Simulation summary

Task: estimate the r2SCAN+rVV10 result for Li substituting for W (6-fold site) in W2As3 [C2/m] (1 in 12) (remark: doubtful: it includes the strain energy of another functional's geometry).
Answer: ΔE_sub 0.39 eV

Task: estimate the PBEsol result for a Fe_Mn center (8-fold site) in La3Mn2Sb3O14 [R-3m, No. 166] (1 of 4 replaced) (remark: doubtful: the run may have ended in a false, metastable or unconverged electronic or spin state).
Answer: ΔE_sub 1.47 eV

Q: What does HSE06 give for a P_In center in zinc-blende indium arsenide [F-43m, No. 216] (1 of 16 replaced) (remark: doubtful: it includes the strain energy of another functional's geometry)?
A: The ΔE_sub is 2.77 eV.

Q: What does HSE06 give for a Ga_Zn center in Zr4ZnInC2 [P-6m2, No. 187] (1 of 4 replaced)?
A: The ΔE_sub is -0.99 eV.

Task: estimate the MACE-MPA-0+D3(BJ) (machine-learned potential) result for Sn substituting for Al in Ga3AlPAs3 [Pc] (1 in 4).
Answer: ΔE_sub 0.42 eV

Task: estimate the r2SCAN+rVV10 result for a Ta_Pt center in 1T-platinum disulfide [P-3m1, No. 164] (1 of 9 replaced).
Answer: ΔE_sub -1.12 eV

Q: What does BEEF-vdW give for a Rh_Os center (site 2 of 2) in osmium disilicide (OsSi2) [Cmce, No. 64] (1 of 8 replaced) (remark: doubtful: it includes the strain energy of another functional's geometry)?
A: The ΔE_sub is 0.59 eV.

Task: estimate the HSE06 result for a P_O center (site 1 of 3) in Mg5ZnO6 [R32, No. 155] (1 of 24 replaced) (remark: doubtful: it includes the strain energy of another functional's geometry).
Answer: ΔE_sub 8.76 eV

Q: What does r2SCAN give for a Mn_Ti center (next to 1 C and 5 O) in Ti4CO5 [P-1, No. 2] (1 of 12 replaced)?
A: The ΔE_sub is 2.69 eV.

Task: estimate the r2SCAN result for a Co_Zn center in stannite Cu2ZnGeTe4 (1 of 4 replaced) (remark: doubtful: two programs disagree under PBEsol).
Answer: ΔE_sub 0.94 eV

Q: What does r2SCAN give for a Pd_Hf center (15-fold site) in Hf5Si3 [P-31m, No. 162] (1 of 30 replaced)?
A: The ΔE_sub is 1.23 eV.

Task: estimate the MS1 result for Sn substituting for Si in MgLaRhSi2 [I-4m2] (1 in 10) (remark: doubtful: it includes the strain energy of another functional's geometry).
Answer: ΔE_sub 0.27 eV

Q: What does HSE06 give for Ge substituting for As in Cu3AsSSe3 [Cm] (1 in 4)?
A: The ΔE_sub is -0.67 eV.

Task: estimate the HSE06 result for an Ag_Au center in Sr2AuGa4Ge3 [P-4m2, No. 115] (1 of 4 replaced).
Answer: ΔE_sub 0.71 eV

Q: What does r2SCAN+SOC give for Ge substituting for As (site 4 of 5) in In7GaAs5Sb3 [Pm] (1 in 10) (remark: doubtful: it includes the strain energy of another functional's geometry)?
A: The ΔE_sub is 1.18 eV.

Task: estimate the r2SCAN+rVV10 result for an I_S center in IrSF [R3m, No. 160] (1 of 16 replaced).
Answer: ΔE_sub 2.73 eV